First-principles data

| formula | case | theory | remark | contribution of layer 5 from the bottom to the conduction band minimum [%] | contribution of layer 6 from the bottom to the conduction band minimum [%] |
|---|---|---|---|---|---|
| 6-layer stack of BN in Ab Ca Ab Bc Ca Ab stacking | sites labeled bottom to top, uppercase for anions and lowercase for cations | r2SCAN+rVV10 | not checked against measurements | 38 | 27 |